formula  symmetry  method  stiffness coefficient c44 [GPa]  stiffness coefficient c55 [GPa]  stiffness coefficient c66 [GPa]  stiffness coefficient c14 [GPa]  stiffness coefficient c15 [GPa]  stiffness coefficient c16 [GPa]
CaVP2O7  P-1  r2SCAN+U  41.1  56.7  59.0  -6.3  -10.6  2.1